At the HSE level, a vanadium-for-Si substitution adjacent to a C-site vacancy in 4H-SiC (C(h) and Si(h) sites, M = 1 μB (q = 0) and 0 μB (q = -1)) (remark: the spin is unsure) shows a transition level above valence band (0/-1) of 1.69 eV and a transition level below conduction band (0/-1) of 1.45 eV.

According to PBEsol ΔSCF on r²SCAN+rVV10 geometries, a surface Si atom (bonded to 3 Ni and Si, and to Si of the adsorbate; 0.5 Å above the adsorbate-free surface's top heavy atom) beside intact adsorbed SiH2 on bare NiSi(010), in the setting Pnma, whose b is the shortest axis (coverage 0.89 per nm²) (remark: its lab check passed, but had no case like this; the thin slab distorts; the surface is metastable, as it has a lower form; at best metastable, as a reacted form is lower; a bond of the surface opens) has a core-level Si 2p3/2 binding energy (from the Fermi level, calibrated to one measured line) of 99.36 eV and a core-level Si 2p3/2 binding-energy shift (relative to the substrate's own line) of -0.41 eV.

At the rev-vdW-DF2 level, an ordered monolayer of the alkyne C10H18 (R-C≡CH → RCC* + ½ H2, R = octyl) on bare Ta(110) substrate (molecular coverage 3.72 nm⁻², 2 per periodic cell) shows a number of gauche bonds in the tails of 0 per cell, a mean number of bonds to the surface of 6 per molecule and a mean bond length from the molecule's C to the surface's Ta of 2.23 Å.

At the r²SCAN level, P diffusion along the coincidence interface of Cu(111) with N-terminated WC-type TaN(0001) (matched at 4:3 surface cells, rotated by 30°, TaN strained by -0.6% and -0.6%) (remark: this method missed its lab check; an idealized interface) shows a migration barrier of the pair of substitutional P and a vacancy on Cu sites (along [-101]) of 1.32 eV and a migration barrier of the pair of substitutional P and a vacancy on Cu sites (along [1-21]) of 1.32 eV.

According to HSE06 on r²SCAN geometries, an O atom (bonded to 1 In, 1 Ga and 2 Zn; 2.56 Å from the defect) at an O vacancy holding two H (charge 0; as two H on metals; the missing O was bonded to 3 In and 1 Zn; nearest metals In at 2.2 Å, Zn at 2.2 Å, In at 2.3 Å, In at 2.5 Å and Ga at 3.2 Å) in In-Ga-Zn oxide (amorphous, 4:1:1 metal atomic ratio) (remark: such values missed their lab check; a learned potential made the glass; the sign means little, as η is near 1) has a quadrupole coupling C_Q of ¹⁷O of -2.51 MHz.

At the HSE06 ΔSCF on r²SCAN geometries level, a Zn atom (neighbours O at 1.97, 2.07, 2.08 and 2.22 Å; H at 1.65 Å; nearest metal Zn at 2.97 Å; 1.65 Å from the defect) at interstitial H (charge -1; as H on metal; nearest metals Zn at 1.7 Å, Zn at 1.8 Å, Ga at 3.0 Å, Ga at 3.1 Å and Ga at 3.1 Å) in amorphous GaZnO_x (Ga/Zn = 1/1) (remark: not checked against measurements; a learned potential made the glass; usually not the lowest form at this charge; without the cell's charged background, about 0.2 eV higher per unit of positive charge) shows a core-level Zn 2p binding-energy shift (relative to its element's mean in the defect-free film) of -0.63 eV.

At the HSE level, a nearest-neighbor Te_Si–F_i pair in Si (charge 0, spin 1/2, about C3v symmetry, nucleus: F with 1 Si at 1.72 Å, part of the defect, 6.02 Å from the atom with the most spin) (remark: the cell is far too small for this state; sensitive to the k-mesh; in a test radical the isotropic part was over 25% off the all-electron value) shows an isotropic ¹⁹F hyperfine coupling a of 26.5 MHz and an axial ¹⁹F hyperfine coupling b (A∥ = a + 2b) of 1.65 MHz.

According to PBE0-D3(BJ)/SMD//B3LYP-D4, aqueous In-N scission with OH⁻ as the etching species (InF2(H2O)-NHIn(OH)2(H2O) cluster for InN) (3 additional explicit water molecules, 1 M etchant, hydrolysis) (remark: this method missed its lab check; includes the metal's uptake of water; the metal may hold too few waters; forms with a further bridge, which can be much lower, were left out) has a Gibbs energy of the reactant complex relative to the separated reactants (25 °C) of -60.3 kJ/mol, a Gibbs energy of the transition state relative to the separated reactants (In-N breaks, 25 °C) of 3.0 kJ/mol and a Gibbs energy of the product complex relative to the separated reactants (25 °C) of -64.3 kJ/mol.

At the RPBE on r²SCAN geometries level, dissolved Cd in MoP in P-6m2 (rich limits set by the pure elements or spontaneous vacancies, ignoring other compounds) (remark: the same calculation in r2SCAN missed its lab check) shows an equilibrium activation energy of diffusion by P vacancies, from its most stable site (Mo-rich) of 3.19 eV and an equilibrium activation energy of diffusion by P vacancies, from its most stable site (P-rich) of 5.89 eV.

According to optB86b-vdW, a bilayer of GaSe-type GaInS2 (S-Ga-In-S from the bottom) on GaSe in AbbA BccB stacking (stacking listed bottom to top, anions in uppercase, layers strained to a common in-plane lattice constant) (remark: not checked against measurements) has a valence band maximum relative to the vacuum above of -6.177 eV and a conduction band minimum relative to the vacuum above of -4.867 eV.

At the r²SCAN level, a freestanding (111) thin film (t = 0.62 nm) of Ni1 Si2 in #225 (6 atomic layers thick, terminated on each side by Si 0.78 Å above the next Ni plane before relaxation, current in the [10-1] direction at 300 K) (remark: not checked against measurements; magnetic here, unlike the bulk, perhaps spuriously; another spin state competes) shows a ballistic conductance per width of 4.48 G₀/nm, a ballistic conductance per cross-sectional area of 0.559 ×10¹⁵ S/m², a ratio to the bulk's ballistic conductance per area of 1.01 and a share of the ballistic conductance in the majority spin channel of 65 %.

According to rev-vdW-DF2, the band of the antisymmetric N-B stretch of BH2 bonded to B and N (2 modes per cell) at the reacting site after the step N-H* + B2H6 → N-B2H5* + H2 on β-Si3N4(0001) with 6.0 NH2 and 6.0 NH per nm² (1.5 nm² cell) (remark: not checked against measurements; the product may have lower forms) has an infrared intensity (per cell, field normal to the surface) of 20 km/mol.

At the GGA-PBEsol level, a single Zn atom adsorbed on Pd(100) (remark: the same calculation in r2SCAN+rVV10 missed its lab check on barriers) shows a hopping diffusion barrier in the easiest direction of 0.780 eV and a barrier for exchange with a surface atom of 0.980 eV.

According to HSE, Sb_Al in rhombohedral perovskite LaAlO3 (total spin moment of 1 μB in the +1 charge state and 0 μB in the 0 charge state) (remark: one charge is never the lowest (negative U); such values missed their lab check) has an emission width at 0 K (hole capture at charge 0) of 0.56 eV.

According to BEEF-vdW on rescaled rev-vdW-DF2 geometries, subsurface O (interstitial) at stepped Ir(211) (most favorable subsurface site in the top 2.15 Å for the most weakly adsorbed atom at a coverage of 15.1 O atoms per nm² (11 per supercell), the rest left on the surface) (remark: the same calculation in rev-vdW-DF2 missed its lab check on pure metals) has an energy relative to O on the surface of -0.12 eV.

At the LDA level, a single layer of NbOI2-type NbOI2 (+4% in-plane biaxial strain, relaxed starting from a polar phase) (remark: the same calculation in r2SCAN+rVV10 missed its lab check) shows a polar displacement of the metals along the metal-oxygen chain axis of 0.186 Å.